Simulation summary

## Ga(NMe2)3 adsorbed on α-cristobalite SiO2(101) with 4.9 single silanols per nm², coverage 0.61 per nm², intact
RPBE-D3//r2SCAN+rVV10 results
remark: the same calculation in r2SCAN+rVV10 missed its lab check; counts from the monomer, though the vapour can be largely dimers; at best metastable, as a reacted form is lower in r2SCAN+rVV10
adsorption energy (negative if bound): -1.17 eV